First-principles data

| compound | case | method | remark | thermochemical threshold energy at 0 K [eV] |
|---|---|---|---|---|
| gas-phase dissociative ionization e⁻ + SiMe(OMe)2 → SiMe(OMe) + OCH3⁺ (rearranged) + 2 e⁻ | - | CCSD(T)//ωB97X-D3(BJ) | not checked against measurements | 10.48 |
| MoF⁺ + S + 2e⁻ channel in electron ionization of gaseous MoSF | - | B2GP-PLYP-D3(BJ)//ωB97X-D3(BJ) | not checked against measurements | 12.57 |
| gas-phase dissociative electron attachment e⁻ + PhCN → C7H4N (SMILES N#Cc1[c]cccc1) + H⁻ | parent molecule: benzonitrile | CCSD(T)//ωB97X-D3(BJ) | not checked against measurements | 4.15 |
| gas-phase dissociative ionization e⁻ + Zr(NEtMe) → Zr + NEtMe⁺ (rearranged) + 2 e⁻ | - | B2GP-PLYP-D3(BJ)//ωB97X-D3(BJ) | not checked against measurements; a ground state's spin is unsure; an atom's spin-orbit lowering may be too small | 8.68 |